DFT results

β-Si3N4(0001) with surface densities of 6.0 nm⁻² for NH2 and 6.0 nm⁻² for NH, band of the rock of NH2 bonded to two Si (one mode per cell) at the reacting site after the step N-H* + MoF6 → N-MoF5* + HF, A_cell = 1.5 nm² by rev-vdW-DF2 (remark: not checked against measurements; other bonds also changed, which the equation doesn't show; the product may have lower forms) → IIR per cell (E ⊥ surface) 3.6 km/mol
NH2/H-terminated Si(100)-(2×1) (one of each per dimer, all NH2 on the same side of the dimer row), band of the bend of NH bonded to two Si (the lower in wavenumber of 2 such; one mode per cell) at the reacting site after the step N-H* + SiMe3(NMe2) → N-SiMe3* + HNMe2, A_cell = 1.2 nm² by rev-vdW-DF2 (remark: not checked against measurements; the product may have lower forms) → IIR per cell (E ⊥ surface) 9.4 km/mol